compound & symmetry & system & method & remark & result \\
\hline
Ba₂CaO₃ & P3̄m1 & p-type carriers & HSE06 + SOC & - & Seebeck coefficient at room temperature and a carrier concentration of 1e+18 cm⁻³ 736 uV/K; Seebeck coefficient at room temperature and a carrier concentration of 1e+19 cm⁻³ 538 uV/K; Seebeck coefficient at room temperature and a carrier concentration of 1e+20 cm⁻³ 341 uV/K; Seebeck coefficient at room temperature and a carrier concentration of 1e+21 cm⁻³ 162 uV/K \\
ordered Hf₀.₂Zr₀.₈C & I4/mmm & - & r2SCAN & - & ω_p (E ∥ a) 3.1 eV; c-axis plasma frequency 3.2 eV \\
BaGeB2S6 & P1 & - & r2SCAN & - & Fröhlich α (electrons) 2.18; binding energy of the electron polaron 58 meV; electron polaron mass 1.9 m_0; average longitudinal optical (LO) phonon energy 26 meV \\
MgMnHfSe₄ & Imma & - & r2SCAN & without LO-TO splitting & highest Γ-point phonon frequency 301 1/cm \\
HfTi₂Ni₃PdAs₄ & Pm & - & HSE06 + SOC & - & n_i(300 K) 1.3e+20 per cm³; n_i(600 K) 2e+20 per cm³; n_i(900 K) 3.4e+20 per cm³ \\
In₂S₃ & Cmc2₁ & at 600 K & r2SCAN+rVV10 & - & median phonon MFP for thermal transport 25 nm; κ-weighted median phonon speed 1.9 km s⁻¹; median τ of heat-carrying phonons 9.0 ps \\
Sr₂As₆O₁₁ & P1 & p-type carriers & HSE06 + SOC & - & maximum PF/τ at room temperature 5.1 ×10¹⁰ W/(m K² s); maximum PF/τ at 600 K 7.7 ×10¹⁰ W/(m K² s); maximum PF/τ at 900 K 8.3 ×10¹⁰ W/(m K² s) \\
Y2NiCu & Amm2 & - & r2SCAN & - & Drude plasma frequency 4.0 eV; v_F,rms 0.46 ×10⁶ m/s; density of states at the Fermi level for both spins 0.59 per eV per atom; electron–phonon coupling constant λ 0.32; λ_tr 0.32; energy below which phonons contribute 50% of the transport coupling constant λ_tr 14 meV \\
NiPdF₆ & R3̄ & at 300 K & r2SCAN+U & - & median phonon MFP for thermal transport 37 nm; κ-weighted median phonon speed 3.2 km s⁻¹; median τ of heat-carrying phonons 11 ps \\
Cu₂MgSn₃S₈ & R3̄m & - & r2SCAN & - & electronic part of the relative permittivity (ε_el) 8.94; vibrational part of the static dielectric constant 5.42; optical index n 2.99; Δn 0.128; below-bandgap Fresnel reflectance 0.249; optical polarizability 49.3 Å³ per formula unit \\
alpha-Li₃AlF₆ & - & - & r2SCAN & - & Fröhlich α (electrons) 4.46; binding energy of the electron polaron 339 meV; electron polaron mass 2.1 m_0; valence-band Fröhlich constant 12.9; average longitudinal optical (LO) phonon energy 71 meV \\
MoTeS & R3m & at 600 K & r2SCAN+rVV10 & - & frequency below which phonons contribute 50% of κ_L 71 1/cm; frequency below which phonons contribute 90% of κ_L 118 1/cm \\
Ba3Mn2O6 & I4/mmm & at 300 K & r2SCAN+U & - & median phonon MFP for thermal transport 21 nm; κ-weighted median phonon speed 2.7 km s⁻¹; median τ of heat-carrying phonons 6.9 ps \\
Sr₂FeNbO₆ & P2₁/c & - & r2SCAN+U & - & one-dimensional r.m.s. amplitude of vibration of strontium atoms at 298 K 0.086 Å; one-dimensional r.m.s. amplitude of vibration of iron atoms at 298 K 0.063 Å; one-dimensional r.m.s. amplitude of vibration of niobium atoms at 298 K 0.057 Å; one-dimensional r.m.s. amplitude of vibration of oxygen atoms at 298 K 0.092 Å \\
K2MoO4 & C2/m & - & r2SCAN & - & F_vib(50 K) 57 meV per atom; F_vib(100 K) 53 meV per atom; F_vib(200 K) 36 meV per atom; F_vib(298 K) 11 meV per atom; F_vib(600 K) -104 meV per atom; F_vib(1000 K) -312 meV per atom \\
Ca₄NF₅ & Immm & mobile electrons & HSE06 + SOC & - & Seebeck coefficient at 600 K and a carrier concentration of 1e+18 cm⁻³ -503 uV/K; Seebeck coefficient at 600 K and a carrier concentration of 1e+19 cm⁻³ -307 uV/K; Seebeck coefficient at 600 K and a carrier concentration of 1e+20 cm⁻³ -131 uV/K \\